## Ir3O7 [P-1, #2]
DFT-r2SCAN results
remark: the magnetic order is undecided
total magnetic moment per atom: 0.06 μB per atom

## TiSiSe [P4/nmm, #129]
r2SCAN+rVV10 results
total magnetic moment per atom: 0.00 μB per atom

## MoWSe4 [Pmma, #51]
r2SCAN+rVV10 results
total magnetic moment per atom: 0.00 μB per atom

## Ni3La4O12 [R-3, #148]
DFT-r2SCAN results
total magnetic moment per atom: 0.00 μB per atom

## Er3NiRhSi4 [P-6]
r2SCAN+rVV10 results
remark: 4f moments left out
total magnetic moment per atom: 0.00 μB per atom

## BiTlCs2O3 [P213, #198]
DFT-HSE06 results
total magnetic moment per atom: 0.00 μB per atom

## RaTcO3 [P63/mmc]
DFT-r2SCAN results
total magnetic moment per atom: 0.00 μB per atom

## Y2LaGe2Te [Pmmn, #59]
DFT-r2SCAN results
total magnetic moment per atom: 0.00 μB per atom